Calculated properties

compound; space group; case; functional; result
MoMg3O6; R3, #146; neutral Mo vacancy (V_{Mo}), Mo-rich conditions; DFT (r2SCAN); "formation energy without structural relaxation 17.66 eV; change in total magnetization 2 μB"
Ti5CN4; R-3m, #166; neutral N vacancy (V_{N}), N-rich chemical potential, lattice site 6c, frac. coords. [0, 0, 0.1]; DFT (r2SCAN); "formation energy without structural relaxation 3.36 eV; change in total magnetization 0.0 μB"
Ga2Ca3Si3O12; Ia-3d, #230; neutral O vacancy (V_{O}), O-rich conditions; DFT (r2SCAN); "formation energy without structural relaxation 6.42 eV; change in total magnetization 0.0 μB"
SnPdCa; Pnma, #62; neutral Pd vacancy (V_{Pd}), Pd-rich conditions; DFT (r2SCAN); "formation energy without structural relaxation 1.84 eV; change in total magnetization 0.0 μB"
In4CuAg3Te8; P-4, #81; neutral In vacancy (V_{In}), Wyckoff position 2g (0, 0.5, 0.75), In-rich limit; r2SCAN+rVV10; formation energy without structural relaxation 3.19 eV
Zn4B6O13; I-43m, #217; neutral B vacancy (V_{B}), B-rich conditions; DFT (r2SCAN); "formation energy without structural relaxation 12.38 eV; change in total magnetization 1 μB"
TeO3; R-3c; neutral Te vacancy, Te-rich; DFT (r2SCAN); "formation energy without structural relaxation 13.15 eV; change in total magnetization 2 μB"
D019 Fe3Ge; P63/mmc, #194; neutral Ge vacancy (V_{Ge}), Ge-rich conditions; DFT (r2SCAN); "formation energy without structural relaxation 2.20 eV; change in total magnetization 0.7 μB"
WBa2O3F4; Cc, #9; neutral O vacancy (V_{O}), lattice site 4a (0.37 0.06 0.79), μ_O at the O-rich limit; DFT (r2SCAN); "formation energy without structural relaxation 5.95 eV; change in total magnetization 0.0 μB"
Co2ErSi2; I4/mmm, #139; neutral Er vacancy (V_{Er}), Er-rich conditions; DFT (r2SCAN); "formation energy without structural relaxation 4.84 eV; ΔM_tot (excluding 4f moments) 0.0 μB"
Sr6YRhB6O18; R-3, #148; neutral Sr vacancy (V_{Sr}), Sr-rich conditions; DFT (r2SCAN); formation energy without structural relaxation 10.03 eV
ilmenite-type VCuO3; R-3, #148; neutral Cu vacancy (Vac_{Cu}), Cu-rich conditions; DFT (r2SCAN); "formation energy without structural relaxation 0.93 eV; change in total magnetization 1 μB"